| Crystal | Symmetry | System | Method | Remark | Surface energy [J/m²] | measured |
|---|---|---|---|---|---|---|
| W3Mo2 | C2/m | (110) surface, 4.2 Å film | DFT-PBEsol | - | 3.45 | - |
| Hf$_{4}$CN$_{2}$ | #119 | (100) face, 6.8 Å thick film | DFT-PBEsol | - | 1.77 | - |
| Ga$_{2}$NP | #160 | (11$\bar{2}$0) face, 3.6 Å thick film | DFT-PBE | - | 0.34 | - |
| ZnHfO$_{3}$ | #161 | (11$\bar{2}$0) face, 7.9 Å thick film | DFT-PBE | doubtful: it includes the strain energy of another functional's geometry | 1.30 | - |
| Cu3In2AlO6 | C2/m | (010) surface, 4.8 Å film | DFT-PBE | - | 0.97 | - |
| Fe3CoB2 | Fmm2 | (110) surface, 8.8 Å film | DFT (LDA) | - | 3.42 | - |
| CoNiB$_{2}$ | #38 | (110) face, 4.1 Å thick film | DFT-PBEsol | - | 2.06 | - |
| C54 titanium digermanide | - | (001) face, 13.1 Å thick film | PET-OMat-S (machine-learned potential) | - | 1.32 | - |
| WCrSi$_{4}$ | #12 | (110) face, 11.6 Å thick film | DFT-r2SCAN | doubtful | 2.34 | - |
| rock-salt sodium chloride | #225 | (110) face, 4.0 Å thick film | revPBE | doubtful: it includes the strain energy of another functional's geometry | 0.20 | NaCl (Fm-3m): surface energy 0.3 J/m² (in air, splitting) |
| InAlN$_{2}$ | #156 | (11$\bar{2}$0) face, 10.0 Å thick film | PBE+D3 | doubtful: it includes the strain energy of another functional's geometry | 1.52 | - |
| orthorhombic nickel germanide | #62 | (001) face, 11.7 Å thick film | DFT (LDA) | doubtful: it includes the strain energy of another functional's geometry | 1.86 | - |
| chalcopyrite magnesium silicon nitride | #122 | (110) face, 9.8 Å thick film | PBE+D3(BJ) | doubtful: it includes the strain energy of another functional's geometry | 2.56 | - |
| B1 tantalum carbide | - | (110) face, 14.3 Å thick film | DFT-PBEsol | doubtful: it includes the strain energy of another functional's geometry | 3.61 | TaC (phase not stated): mean surface energy 1.29 J/m² (1373 K) |
| WMo$_{2}$Ni$_{2}$ | #12 | (100) face, 7.9 Å thick film | DFT-PBE | - | 2.74 | - |
| InAlAsSb | #160 | (11$\bar{2}$0) face, 4.3 Å thick film | DFT (LDA) | doubtful: it includes the strain energy of another functional's geometry | 0.49 | - |